Computed values

V2Se (P4/nmm), on the lattice of V2Te by HSE03+SOC => calculated band-gap energy 0.00 eV
MgP2 (Pna21) by DSH => calculated band-gap energy 2.27 eV
In3GaAl2N6 (P3m1, No. 156), biaxially strained by -2.4% in the (0001) plane by HSE => calculated band-gap energy 1.48 eV
Zr4CN2 (I4/mmm, No. 139) by optB86b-vdW => calculated band-gap energy 0.00 eV
ordered In0.25Al0.75P0.75As0.25 (Pmm2, No. 25) by r²SCAN => calculated band-gap energy 1.71 eV
ordered Sc0.5Al0.5N (P3m1, No. 156) by GLLB-SC => calculated band-gap energy 5.47 eV
Ga4CN2O (I-42m), on the lattice of Al4CN2O by r²SCAN => calculated band-gap energy 2.48 eV
CsRhSe2 (P-3m1, No. 164) by HSEsol => calculated band-gap energy 1.77 eV
SnPbAuI7 (P1, No. 1) by rev-vdW-DF2 => calculated band-gap energy 0.66 eV
ordered ZnSi0.75Ge0.25N2 (P1, No. 1), pressurized to 6 GPa by PBE0 => calculated band-gap energy 5.52 eV
CdHfZn4 (P6/mmm, No. 191) by rMS-RPBEl => calculated band-gap energy 0.00 eV
ordered Sc0.75In0.25N (Pm-3m, No. 221), uniaxial [111] strain of -3%, laterally clamped by GGA-PBEsol => calculated band-gap energy 0.27 eV
1T-NbSe2, ε_[1-100] = -0.75%, uniaxial by rVV10 => calculated band-gap energy 0.00 eV; vs experimental value: unstrained NbSe2 (P63/mmc): band gap 0 eV (a metal, no gap)
3R-MoS2 (R3m, No. 160) by rVV10 => calculated band-gap energy 0.83 eV
Sr3SnO4 (Amm2, No. 38) by GGA-PBEsol => calculated band-gap energy 1.76 eV
ordered MgSiP0.5Sb0.5As (C2, No. 5) by r2SCAN+rVV10 => calculated band-gap energy 1.20 eV
ordered RbAuSe1.5S0.5 (Amm2, No. 38) by GGA-PBEsol => calculated band-gap energy 0.94 eV
AlPS4 (I-4, No. 82) by M11 => calculated band-gap energy 8.33 eV
ZnGa3N4 (P-43m, No. 215) by HSE => calculated band-gap energy 0.00 eV
Au2S (Pn-3m, No. 224), ε_[111] = +1.6%, uniaxial by GGA-PBEsol => calculated band-gap energy 1.94 eV
V4ZnAlN2 (P-6m2) by HSE => calculated band-gap energy 0.00 eV
MgPbHg2S4 (I-42m, No. 121) by HISS => calculated band-gap energy 1.78 eV
Mg2CuGaSe4 (I-42m, No. 121), ε_[110] = +2.4%, uniaxial by rSCAN => calculated band-gap energy 1.35 eV
Sr2CuS3 (Immm, No. 71) by GGA-PBEsol => calculated band-gap energy 0.00 eV